gaseous PtF(acac)⁺, doublet, cation of: (acetylacetonato)fluoroplatinum / ωB97X-D3(BJ) / d(Pt–F) 1.850 Å / smallest platinum–oxygen internuclear separation (central atom to ligand) 1.890 Å / max. central atom-ligand distance d(Pt-O) 1.929 Å / minimum F-Pt-O angle 92 ° / widest angle at platinum between Pt–F and Pt–O bonds 173 ° / θ_O-Pt-O 95 °
reactant complex of the gas-phase abstraction Ru(CH2CHCHCH2)(PhEt) + F → Ru(cyclo[C(CHCH3)CHCHCHCHCH])(CH2CHCHCH2) + HF, doublet; PhEt: ethylbenzene / PBE0-D3(BJ)//ωB97X-D3(BJ) (remark: not checked against measurements) / 298 K enthalpy referenced to the isolated reactants -233.9 kJ mol⁻¹
clean Ir(111), band of the Ti-N stretch of N bonded to two C and Ti (one mode per cell) at the reacting site after the step Ti(NMe2)4 → Ti(NMe2)3* + NMe2*, 1.0 nm² surface cell / GGA-PBEsol (remark: not checked against measurements; the product may have lower forms) / IR band intensity per simulation cell (electric field along the surface normal) 12 km/mol
Si–O hydrolysis of SiF3-OPO(OH)2 (PSG cluster model) in pure water, 3 additional explicit water molecules, pure water, associative mechanism / ωB97M-V/SMD//B3LYP-D4 (remark: this method missed its lab check) / Gibbs energy ΔG of the 2nd intermediate (addition complex) relative to the infinitely separated reactants at 25 °C -43.0 kJ mol⁻¹
gaseous Cr(CO)5(CNMe)⁻, doublet, in loosely held pieces, anion of: pentacarbonyl(methyl isocyanide)chromium / ωB97X-D3(BJ) / E_ZPE 2.391 eV
SiOCN (amorphous, 11 at% H, model formula Si40O40N18C10H14), reaction Si-C + H2S → Si-SH + H-C of one molecule with one Si-C bond, one representative bond, r = 1.88 Å, attacked atom Si (neighbors O ×2, N ×1, C ×1), leaving atom C (neighbors H ×2, Si ×2, angles to the bond 106°/106°/129°) / rev-vdW-DF2 on r2SCAN+rVV10 geometries (remark: barely checked against measurements; the glass is a bond-switching model; probably about 0.2 eV too low, to judge by coupled cluster on molecules) / E(TS) − E(free molecule) − E(empty glass) 2.45 eV / E_act with respect to the molecule's most favorable state next to the bond 1.93 eV
amorphous Ga2O3, one triplet O2 molecule / transition-state theory on PBE0-D3(BJ) on r2SCAN+rVV10 geometries (remark: not checked against measurements; a learned potential made the glass; the search can miss sites where the gas takes an electron or reacts; uncertain by an order of magnitude or more; a real film may be far more permeable; in some cells the gas only turns or shifts at the saddle, or the gas is partly an ion, which semilocal DFT favours, or some of the gas's spin passes to the glass, or the barrier is only a lower bound for its path, or a lower path may be missing) / log10 of the permeability coefficient in mol/(m·s·Pa) at infinite dilution and 25 °C, median over 5 simulation cells -78.5 / log10 of the permeability coefficient in mol/(m·s·Pa) at infinite dilution and 200 °C, median over 5 simulation cells -55.4 / log10 of the permeability coefficient in mol/(m·s·Pa) at infinite dilution and 400 °C, median over 5 simulation cells -43.6
ZnO (hexagonal, P63mc) with 6.25% Tl occupancy on the Zn site (2.6×10²¹ cm⁻³), neutral dopants on a regular lattice, r2SCAN cell of the dopant-free crystal, SOC off / r2SCAN meta-GGA (remark: the same calculation in HSE06 missed its lab check) / Burstein–Moss shift ΔEBM (undoped host, rigid bands, same electron concentration) 1.998 eV / optical mass m_opt of the unperturbed host bands filled to the same electron concentration 0.584 mₑ / unscreened plasma frequency ħω_p (rigid-band model of the undoped host, same electron density) 2.50 eV
HfZrO4 (Pc), La on Hf's site next to W on Hf's site, polar orthorhombic phase, Hf and Zr in alternate (001) planes, charge -2, spin 3/2, about C1 symmetry, nucleus: W with 6 O at 2.07 to 2.19 Å, part of the defect and with the most spin / HSE06 hybrid DFT (remark: transition-metal guests' couplings missed their lab check; the orbital term is left out, and may be large; the isotropic part lacks core polarization; in a test radical the isotropic part was over 25% off the all-electron value) / axial hyperfine parameter b for ¹⁸³W (with A∥ = a + 2b) -2.45 MHz
cubic RuSi (Pm-3m), free-standing (110) slab, 1.86 nm thick,, at 300 K, for charge transport in the [1-10] direction in a slab of 9 atomic planes / PBEsol on rescaled r2SCAN geometries (remark: not checked against measurements) / ballistic conductance normalised to width 11.2 G₀/nm / ballistic conductance per unit area 0.467 ×10¹⁵ S/m² / Sharvin conductance per unit area relative to the bulk value 1.03 / conductivity ratio σ/σ_bulk assuming equal, constant relaxation times 0.763
reaction CH3OH* + F* → CH3O* + HF* on the Pt(111) surface / rev-vdW-DF2 (remark: this method missed its lab check; a lower minimum lies just before the saddle; the top lies below the separated reactants or products) / barrier height from the separately adsorbed reactants 0.00 eV
a-SiO2 with OH coverage of 4.1 nm⁻², C atom (bonded to 3 H and C; one of 4 alike) of intact adsorbed Hf(OEt)4, adsorption density 0.34 nm⁻² / r2SCAN ΔSCF on r2SCAN+rVV10 geometries (remark: not checked against measurements; one small patch, and a learned potential made the glass; the surface is metastable, as it has a lower form; at best metastable, as a reacted form is lower) / core-level C 1s binding-energy shift (relative to C bonded to 3 H and C in gaseous Hf(OEt)4) -0.36 eV / initial-state part of the C 1s shift (relative to C bonded to 3 H and C in gaseous Hf(OEt)4) 0.31 eV / final-state (screening) part of the C 1s shift (relative to C bonded to 3 H and C in gaseous Hf(OEt)4) -0.67 eV
Sn substituting for Ni at the Σ3 (111)[1-10] symmetric tilt grain boundary in NiAl with the CsCl structure, preferred segregation site, areal solute density 1/0.57 nm⁻² / r2SCAN meta-GGA / distance from the Sn solute to the nearest Ni atom 2.35 Å / distance from the Sn solute to the nearest Al atom 2.68 Å / QTAIM charge of the Sn solute -1.07 e / Voronoi volume VV of solute Sn 14.8 Å3
amorphous In-Ga-O with In:Ga = 2:1, In atom (bonded to 6 O; 3.47 Å from the defect) at an O vacancy holding two H (charge +2; as one H on metal and a hydroxyl; the missing O was bonded to 1 In and 2 Ga; nearest metals Ga at 1.8 Å, Ga at 2.0 Å, In at 2.6 Å, In at 3.3 Å and In at 3.3 Å) / HSE06 on r2SCAN geometries (remark: such values missed their lab check, which had only other elements; a learned potential made the glass; includes a lasting rearrangement of the glass) / ¹¹⁵In quadrupolar coupling constant C_Q 280 MHz
N-doped monoclinic Hf0.5Zr0.5O2 (P21/c) with N on 3.12% of anion sites and charge-compensating vacancies on 1.56% of O sites, Hf16Zr16O61N2 SQS supercell, one configuration, matched to the polar phase's (001) plane at 0% biaxial strain, own lowest-energy orientation / DFT-LDA (remark: not checked against measurements) / total energy difference with respect to the Pca2_1 ferroelectric film -46.7 meV per formula unit
the reaction Ta(HN(CH3)2)(N(CH3)2)3N* → Ta(N(CH3)2)3N* + HN(CH3)2* on N-terminated ε-TaN(10-11) / harmonic transition-state theory on RPBE//rev-vdW-DF2 / log10 of the forward rate constant in s⁻¹ at 200 °C 13.0 / log10 of the forward rate constant in s⁻¹ at 300 °C 13.1 / log10 of the forward rate constant in s⁻¹ at 400 °C 13.1 / log10 of the reverse rate coefficient in s⁻¹ per surface site at 300 °C, for unit coverages of the reacting species -10.3
borosilicate glass with an atomic ratio B:Si = 4:15 (modeled as Si30B8O72), one NH3 molecule, at rest in the lowest-energy site of one cell, centered 2.13 Å from the nearest atom of the pristine glass, shortest contact N–B 1.66 Å / r2SCAN+rVV10 (remark: the glass is a bond-switching model) / harmonic wavenumber ν̃ of the 7th highest guest mode in a rigid glass matrix 830 1/cm / harmonic wavenumber ν̃ of the 8th highest guest mode in a rigid glass matrix 820 1/cm / harmonic wavenumber ν̃ of the 9th highest guest mode in a rigid glass matrix 460 1/cm / harmonic wavenumber ν̃ of the 10th highest guest mode in a rigid glass matrix 270 1/cm / harmonic wavenumber ν̃ of the 11th highest guest mode in a rigid glass matrix 220 1/cm / harmonic wavenumber ν̃ of the 12th highest guest mode in a rigid glass matrix 210 1/cm
amorphous InGaZnO4 of low density (5.53 g/cm³), O atom (neighbours Zn at 1.94 Å (which has 4 O), Zn at 2.13 Å (4 O), In at 2.14 Å (6 O), In at 2.22 Å (3 O); 2.91 Å from the defect) at an O vacancy with one H 2.6 Å away (charge -1; as H on metal; the missing O was bonded to 2 In and 1 Zn; the metals nearest to the vacant site are In at 1.5 Å, In at 1.9 Å, Zn at 3.3 Å, Zn at 3.4 Å and Zn at 3.5 Å) / HSE06 on r2SCAN geometries (remark: such values missed their lab check; a learned potential made the glass; the structure isn't a minimum in HSE06; metals trap two of the electrons, and in HSE06 such forms are almost never as stable as charge +1) / C_Q(¹⁷O) 1.97 MHz / asymmetry parameter η of the electric field gradient tensor 0.69
Mo (Im-3m), ordered alloy with V on 1 of 16 Mo sites, neutral Mo15V cell of symmetry Pm-3m / r2SCAN meta-GGA / mean lattice parameter ⟨a⟩ (host-cell basis) 3.142 Å
surface reaction Rh(CH2CHCH2)(CO)2(ads) → Rh(CO)2(ads) + CH2CHCH2(ads) on NH-covered Rh(111) (6.0 NH per nm²), supercell area of 1.01 nm² / rev-vdW-DF2 (remark: this method missed its lab check on clean surfaces' barriers; the layer rearranges into a higher form than its reference, and a lower one may exist; the barrier may be too high, as the path starts above the reactants' lowest state; DFT didn't follow the whole path) / forward activation barrier from the adsorbed reactant 1.32 eV
wurtzite ZnS with Mg on 50% of the cation sites, stress-free, one quasi-random Zn24Mg24S48 cell / HSE06 hybrid DFT (remark: not checked against measurements) / lattice parameter a 3.930 Å / c-axis lattice constant 6.373 Å
acetic acid adsorbed on hydroxylated MgO(111), with 13.1 bridging OH per nm², intact molecule, surface coverage 1.09 nm^-2 / rev-vdW-DF2//r2SCAN+rVV10 (remark: not checked against measurements) / electronic adsorption energy ΔE_ads, exothermic negative -0.82 eV
monoclinic ZrO2 (P21/c), Tc atom occupying a Zr lattice site, charge +1, spin 1, about C1 symmetry, nucleus: O with 1 Tc at 1.97 Å and 2 Zr at 2.13 to 2.17 Å, 1.97 Å from the atom with the most spin / r2SCAN on HSE06 geometries / nuclear quadrupole coupling constant of ¹⁷O -4.78 MHz / Voronoi spin population of the atom 0.118 electrons
the aqueous cleavage of the Si-N bond of Si(NH2)F2-N(SiH3)2 (a cluster model of silicon nitride) by HO2⁻ (keeping its O-O bond), 3 further explicit waters, etchant at 1 mol/L, associative path / LC-ωPBE-D3(BJ)/SMD//B3LYP-D4 (remark: this method missed its lab check) / free energy of the fifth transition state (hydrogen transfer) with respect to the isolated reactants at 25 °C -16.9 kJ mol⁻¹ / relative free energy ΔG of the adduct IM5 at 25 °C (separated reactants taken as zero) -15.9 kJ mol⁻¹ / ΔG(TS6, Si–N cleavage) vs. separated reactants at 25 °C -8.3 kJ mol⁻¹ / Gibbs free energy change from the separated reactants to the product complex at 25 °C -69.8 kJ mol⁻¹
pristine Cu2O(111), surface Cu atom (bonded to O, and to O of the adsorbate; 0.6 Å below the adsorbate-free surface's top heavy atom) beside intact adsorbed acetic acid, adsorption density 0.81 nm⁻² / r2SCAN ΔSCF on r2SCAN+rVV10 geometries (remark: its lab check passed, but had no case like this; another termination may be more stable; the surface is metastable, as it has a lower form; includes a rearrangement of the slab; its calibration, in a metal, may not carry over; less sure for a transition metal in a compound) / Cu 2p3/2 binding energy (referenced to the vacuum level of the adsorbate-free surface, calibrated to one measured line) 937.67 eV
BCl3 adsorbed on fluorinated bixbyite In2O3(111), with 10.1 F per nm², coverage 0.56 per nm², intact / r2SCAN+rVV10 (remark: one of several forms of this termination; a bond of the surface opens) / shortest interfacial Cl-In bond, adsorbate Cl to substrate In 2.68 Å / shortest interfacial B-F bond, adsorbate B to substrate F 1.41 Å / largest change in B–Cl bond distance upon adsorption 0.173 Å
monoclinic GaAl7N8 (Cm), Sr atom occupying a Ga lattice site, atomically ordered alloy / r2SCAN meta-GGA / r_min(Sr–N), charge state q = 0 2.26 Å / off-centre displacement of the Sr atom at charge 0 0.17 Å / r_min(Sr–N), charge state q = -1 2.30 Å / off-centre displacement of the Sr atom at charge -1 0.02 Å
LaCl3 in its bulk form (P63/m), etch reaction LaCl3(s) + NMe3(g) → LaCl3(NMe3)(g) / ωB97M-V//r2SCAN+rVV10 (remark: only r2SCAN+rVV10 has a lab check's verdict) / overall ΔE per removed atom 2.26 eV
amorphous Ga-Zn-O with Ga:Zn = 2:1, Zn atom (bonded to 4 O; 3.93 Å from the defect) at an O vacancy holding one H (charge +1; as H on metal; the missing O was bonded to 3 Ga; nearest metals Ga at 1.6 Å, Ga at 2.7 Å, Ga at 3.2 Å, Ga at 3.4 Å and Zn at 3.4 Å) / HSE06 on r2SCAN geometries (remark: such values missed their lab check; a learned potential made the glass) / ⁶⁷Zn NMR quadrupolar coupling parameter C_Q 19.3 MHz
single Mg adatom on H-terminated Si(111) (one H per surface Si atom) / rev-vdW-DF2 (remark: the same calculation in r2SCAN+rVV10 missed its lab check on metal adatoms) / energy change on adsorbing an isolated atom on the surface (negative if bound) -0.142 eV
SiH3Cl on the Si-terminated (10-12) surface of NbSi2 precovered with 16.3 F/nm², supercell area of 1.53 nm² / optB88-vdW//rev-vdW-DF2 (remark: the same calculation in rev-vdW-DF2 missed its lab check on clean surfaces; the surface itself rearranges; an adsorbed state may be short-lived; it may split as it lands; the layer has a lower arrangement that the search missed; may include a further rebuilding of the surface; it binds differently on the clean surface) / coverage-induced change in adsorption energy from the clean surface (positive if weaker) 0.45 eV
reaction Al(EtCp)Cl* → AlCl* + (EtCp)* on Al-terminated Ni2Al3(10-11) / RPBE//rev-vdW-DF2 (remark: DFT didn't follow the whole path) / forward activation barrier from the adsorbed reactant 0.45 eV